{"formula": "amorphous SiO2 with a surface OH density of 4.1 nm⁻²", "case": "O atom (in C4H8O; bonded to C, and to Si of the surface; accepting an H bond from O) of reacted butanal (inserted into a surface Si-O bond), θ = 0.69 nm⁻²", "xc": "r²SCAN+rVV10", "remark": "one small patch, and a learned potential made the glass; the surface is metastable, as it has a lower form; other products may be lower", "internuclear distance of the oxygen-carbon bond [Å]": 1.43, "r(O_ads–Si_surf) [Å]": 1.63, "H-to-acceptor distance in the hydrogen bond received from oxygen [Å]": 1.90, "height above the topmost non-hydrogen atom of the adsorbate-free surface [Å]": -0.9}
{"formula": "Si(100)-(2×1), with one Cl on each dimer atom", "case": "O atom (in C2HF3O2; bonded to C, and to Si of the surface) of reacted CF3COOH (inserted into a surface Si-Si bond), coverage 0.85 per nm²", "xc": "r²SCAN+rVV10", "remark": "other products may be lower", "internuclear distance of the oxygen-carbon bond [Å]": 1.42, "r(O_ads–Si_surf) [Å]": 1.66, "height above the topmost non-hydrogen atom of the adsorbate-free surface [Å]": -1.1}
{"formula": "amorphous HfO2 with a surface OH density of 6.7 nm⁻²", "case": "O atom (bonded to C, and to Hf of the surface) of intact adsorbed CF3COOH, θ = 0.84 nm⁻²", "xc": "r²SCAN+rVV10", "remark": "one small patch, and a learned potential made the glass; at best metastable, as a reacted form is lower; a bond of the surface opens", "internuclear distance of the oxygen-carbon bond [Å]": 1.31, "r(O_ads–Hf_surf) [Å]": 2.18, "height above the topmost non-hydrogen atom of the adsorbate-free surface [Å]": -0.5}
{"formula": "hydroxylated α-Al2O3 (0001) facet with bridge-bonded OH at a surface concentration of 15.3/nm²", "case": "O atom (in C2F3O2; bonded to C; accepting an H bond from O) of the adsorbed product of the step OH* + CF3COOH → O2CCF3* + H2O, θ = 0.73 nm⁻²", "xc": "r²SCAN+rVV10", "remark": "the product may have lower forms", "internuclear distance of the oxygen-carbon bond [Å]": 1.22, "H-to-acceptor distance in the hydrogen bond received from oxygen [Å]": 1.68, "height above the topmost non-hydrogen atom of the adsorbate-free surface [Å]": 2.1}
{"formula": "bare Mo(110)", "case": "O atom (bonded to C and Si) of intact adsorbed Si(OEt)4, coverage 0.89 per nm²", "xc": "r²SCAN+rVV10", "remark": "partly dissociated, with a bond stretched by over 18%", "internuclear distance of the oxygen-carbon bond [Å]": 1.43, "internuclear distance of the oxygen-silicon bond [Å]": 1.66, "height above the topmost non-hydrogen atom of the adsorbate-free surface [Å]": 3.8}